Simulation summary

RPBE//r2SCAN+rVV10 predicts that the reaction O-H* + O-Ga(OH)2* → (O)2Ga(OH)* + H2O (condensation; following O-H* + GaMe3 → O-GaMe2* + CH4 and then O-GaMe2* + H2O → O-GaMe(OH)* + CH4 and then O-GaMe(OH)* + H2O → O-Ga(OH)2* + CH4; the grafted Ga is bonded to one O and one OH of the surface) on a-SiO2 at a surface coverage of 4.1 OH/nm² (cell area 1.45 nm²) (remark: not checked against measurements; one patch of a glass that a learned potential made) has an activation energy of 0.48 eV, a reverse barrier height measured from the adsorbed product state of 0.67 eV and an overall barrier for reaction and desorption, taken as the largest uphill energy difference from any earlier to any later state of 0.78 eV.

rev-vdW-DF2//r2SCAN+rVV10 predicts that the reaction InMe2* → InMe* + Me* (further dissociation; following InMe3 → InMe2* + Me*; the grafted In is bonded to two O of the surface) on bare monoclinic-phase HfO2(-111) (cell area 1.31 nm²) (remark: not checked against measurements) has an activation energy of 1.14 eV and an activation barrier for the reverse reaction of 0.02 eV.

r2SCAN+rVV10 gives the etch step CH2F2(g) → CH2F (on 1 Ge) + F (on 1 Ge) (CH2F2 breaking its C-F bond) on bare Ge(111), with adatoms and rest atoms (2×2) (cell area 1.66 nm²) (remark: not checked against measurements) a barrier height ΔE‡ above the adsorbed pre-reaction complex of 1.18 eV, a transition-state energy relative to the separated reactants of 0.97 eV, a reverse barrier height of 2.48 eV and a ΔE‡_overall (maximum of E_j − E_i with state j after state i) of 1.18 eV.

HSE06-D3(BJ)//r2SCAN+rVV10 predicts that the reaction Si(SiH3)4(g) → Si(SiH3)3* + SiH3* (dissociative adsorption) at neighbouring atoms of two dimers in one row (bare Si and bare Si) on Si(001)-(2×1):H surface, apart from the reacting sites (2.36 nm² supercell) (remark: r2SCAN+rVV10 missed its lab check on barriers; a lower path may exist) has a ΔE‡ (from the adsorbed state) of 0.52 eV, a transition-state energy relative to the separated reactants of -0.42 eV, an activation energy of the reverse reaction of 2.83 eV and an overall barrier height, largest energy difference between any state and a later, higher one of 0.52 eV.

RPBE//r2SCAN+rVV10 predicts that the etch step (*N)SiF3 + CH3F(g) → *N(CH3) + SiF4(g) (CH3F breaking the last Si-N back bond; once the site has reacted with 2 HF) on F/NH-terminated a-Si3N4 (4.3 F/nm², 4.3 NH/nm²) (surface Si with pre-reaction bonds to F of 1.57, 1.58 and 1.58 Å and to N of 1.67 Å, of which the 1.67 Å one breaks, lateral cell area 1.16 nm²) (remark: r2SCAN+rVV10 missed its lab check on barriers; its edge-sharing tetrahedra may be unusually reactive; one patch of a glass that a learned potential made; one site of one small amorphous model; the surface is metastable, as it has a lower form) has a barrier height ΔE‡ above the adsorbed pre-reaction complex of 2.96 eV, a transition-state energy relative to the separated reactants of 2.97 eV and an activation energy of the reverse reaction starting from the adsorbed products of 3.68 eV.

RPBE//r2SCAN+rVV10 predicts that the reaction O-H* + MoF6 → O-MoF5* + HF (first ligand exchange) on hydroxylated alpha-Al2O3 (0001) surface with 15.3 bridging OH groups per square nanometre (1.37 nm² supercell) (remark: r2SCAN+rVV10 missed its lab check on barriers) has an E_act, greatest rise from an energy minimum to a first-order saddle point of 0.18 eV and an E_rev‡, largest minimum-to-saddle rise of 1.24 eV.

HSE06-D3(BJ)//r2SCAN+rVV10 gives the reaction Ti(NMe2)4 → Ti(NMe2)3* + NMe2* (dissociative adsorption) on pristine GaAs(110) surface (1.35 nm² supercell) (remark: r2SCAN+rVV10 missed its lab check on barriers; a higher saddle may lie on the way; the saddle covers only a later part of the step; the saddle may be that of another motion) a ΔE‡ (from the adsorbed state) of 0.58 eV, a transition-state energy relative to the separated reactants of -1.18 eV and an overall barrier height, largest energy difference between any state and a later, higher one of 0.58 eV.

RPBE//r2SCAN+rVV10 predicts that the etch step *Al + *NH + HF(g) + HF(g) → *Al-F + *NH-H + HF(g) (HF splitting its H-F bond over Al and NH, with a second HF as the proton's relay) on AlN(10-10), with one OH on each top Al and one H on each top N (0.93 nm² cell) (remark: not checked against measurements; a higher saddle may lie on the way; other bonds change too; the saddle covers only a later part of the step; the surface is metastable, as it has a lower form) has a barrier height ΔE‡ above the adsorbed pre-reaction complex of 0.92 eV, a transition-state energy relative to the separated reactants of 0.19 eV and an overall reaction barrier, taken as the greatest climb from any state to a later one on the energy profile including desorption of 1.26 eV.

RPBE//r2SCAN+rVV10 gives the reaction SiH2Cl* → SiH* + HCl(g) (elimination from an adsorbed fragment; the group's Cl leaves with one of its own H atoms) at the two atoms of one dimer (Ge-SiH2Cl and Ge-H) on otherwise H-covered Si(001)-2×1 (2.36 nm² cell) (remark: not checked against measurements) an E_act, greatest rise from an energy minimum to a first-order saddle point of 2.75 eV.

r2SCAN+rVV10 gives the reaction CH3* + H* → CH4(g) (recombinative desorption) at two bonded surface atoms (Ga-CH3 and N-H) on otherwise uncovered (10-10) surface of Al0.5Ga0.5N (1.27 nm² supercell) (remark: this method missed its lab check on barriers; one random arrangement of the alloy) an activation barrier of 2.36 eV and a reverse reaction barrier relative to the adsorbed product state of 1.01 eV.

r2SCAN on r2SCAN+rVV10 geometries gives the reaction Si-O + H2 → Si-H + H-O of one molecule with one Si-O bond in a-Al2SiO5 (for the bond with the lowest-energy transition state found) (remark: barely checked against measurements; a learned potential made the glass; probably about 0.2 eV too low, to judge by coupled cluster on molecules; the search is unsure in glasses with a metal; the attacked bond doesn't fully break) an activation energy E_a from the lowest-energy pre-reaction state at the bond of 1.38 eV.

rev-vdW-DF2//r2SCAN+rVV10 gives the reaction O-InMe(dmp)* + H2O → O-In(OH)(dmp)* + CH4 (co-reactant's ligand exchange; following O-H* + InMe2(dmp) → O-InMe(dmp)* + CH4; the grafted In is bonded to two OH of the surface; dmp = 3-dimethylaminopropyl) on hydroxylated rutile SnO2(110), with 4.7 terminal OH and 4.7 bridging OH per nm² (1.29 nm² cell) (remark: r2SCAN+rVV10 missed its lab check on barriers; a higher saddle may lie on the way; a lower path may exist; sensitive to the slab's thickness) a ΔE‡ (from the adsorbed state) of 1.56 eV, a transition-state energy relative to the separated reactants of 0.87 eV and a reverse reaction barrier relative to the adsorbed product state of 1.91 eV.